DFT results

Formula  Space group  Functional  Remark  Volume per atom [Å^3/atom]
Ir2Ti2Mg  P4/mbm  MACE-MPA-0 (machine-learned potential)  -  16
PbCa4GeO8  Cmmm  SevenNet-l3i5 (machine-learned potential)  -  14
Mo3Ti  Cmmm  r2SCAN+SOC  -  16
In12PtPdCa2  I4/mmm  optPBE-vdW  -  27
RbO4Br  Pnma  DFT (PBEsol)  -  18
TiMnPdCd  Pmmm  DFT (r2SCAN)  doubtful  17
GaPu3  Pm-3m  DFT (PBEsol)  not the ground state  22
Cd6Sr2BaN6  P-31m  PET-MAD-S 1.6 (machine-learned potential)  -  17
Sc6Se2TeS3  C2  PET-OMAD-S (machine-learned potential)  -  19
ZrOTe  Cmc21  rev-vdW-DF2  -  20
SnNb3C  Cmcm  MS-B86bl  -  16
WMo3P6Sb2  Cm  DFT (r2SCAN)  -  16